Computed values

compound  space group  functional  mass-specific isochoric heat capacity at 298 K [J/g·K]
KNaSmNbO5  P4/nmm, #129  r2SCAN meta-GGA  0.469
rubidium hexafluoroantimonate  R-3, #148  r2SCAN meta-GGA  0.516
nickel dibromide  R-3m, #166  r2SCAN+U+rVV10  0.328
CuO  I4/m  r2SCAN meta-GGA  0.504
K4P2O6·4H2O  Cc, #9  r2SCAN meta-GGA  0.915
Mg2GaSbO6  R3, #146  r2SCAN meta-GGA  0.541
La2PdS3  C2/c  r2SCAN+rVV10  0.291
quartz-type boron phosphate  P3121, #152  r2SCAN meta-GGA  0.742
KBiTe2  R-3m, #166  r2SCAN+rVV10  0.195
Cs2Se3  Cmc21  r2SCAN+rVV10  0.242
Mg2Co3CrS8  R-3m, #166  r2SCAN meta-GGA  0.562
betaII-lithium iron silicate  -  r2SCAN+U  0.839
La2Al2GeS8  Cmc21, #36  r2SCAN meta-GGA  0.432
Ca3GaN3  Cmcm, #63  r2SCAN meta-GGA  0.619
La3(TeO6)(BO3)  P63  r2SCAN meta-GGA  0.370
Rb3CrCl6  R-3c, #167  r2SCAN+U+rVV10  0.454
LaO(NO3)  Pcca  r2SCAN+rVV10  0.469
AgNiF3  Cmcm, #63  r2SCAN+U  0.493
Sr2TcO4  I4/mmm  r2SCAN meta-GGA  0.425
beta-manganese tetraborate  -  r2SCAN+U  0.721
SrAuF6  P-1  r2SCAN meta-GGA  0.430
LiGe2N3  Cmc21, #36  r2SCAN meta-GGA  0.517
weberite-type Gd3NbO7  C2221, #20  r2SCAN meta-GGA  0.326
La3AgGeTe7  P63, #173  r2SCAN+rVV10  0.196